First-principles data

[PBEsol] ZnCuTi4(110) (space group P4/mmm, no. 123), film thickness 8.2 Å: calculated E_gap = 0.00 eV
[rSCAN] In3PAsSb (space group Pmm2, no. 25), neutral antisite arsenic on the phosphorus sublattice (As_{P}) (site 2 of 2), 24-atom supercell, elemental reference states (remark: doubtful: it includes the strain energy of another functional's geometry): E_form = -0.10 eV
[PBEsol] Mg2Ba2AsPH2 (space group P31m, no. 157): electron effective mass m* = 0.29 mₑ
[LDA] Sr2HfSnO6 (space group I4/m), (100) surface, 8.5 Å film (remark: doubtful: it includes the strain energy of another functional's geometry): surface energy per unit area = 1.54 J/m^2
[r²SCAN] Ba2GeBi2 (space group C2/m), (010) surface, 6.9 Å film: mean nearest-neighbour distance = 2.991 Å, film thickness t from the outermost nuclear positions = 4.897 Å, minimum atomic pair distance r_min = 2.668 Å
[r2SCAN+SOC] Ca2ScRh7P3 (space group I-4m2), La substituting for Ca, 1 in 4 (remark: doubtful: it includes the strain energy of another functional's geometry): substitutional energy = -0.78 eV
[PET-OMat-S (machine-learned potential)] PtRu3Zr4Ge4 (space group Pm, no. 6): shear modulus (VRH average) = 64.99 GPa, Young's modulus E in the Hill approximation = 172.3 GPa, Γ-point frequency of the computational cell's topmost phonon branch = 277.0 1/cm, E_mix (ref. ZrRuGe and ZrPtGe, both Pnma) = 0.765 meV atom⁻¹, Poisson's ratio (Hill) = 0.325, longitudinal sound velocity vl (polycrystalline) = 5.187 km s⁻¹
[PBEsol] AlGa3Zn2O8 (space group R-3m, no. 166), neutral zinc vacancy (V_{Zn}), 28-atom simulation cell: M_tot per cell = 2 Bohr magnetons, largest local magnetic moment (spin contribution) = 0.423 Bohr magnetons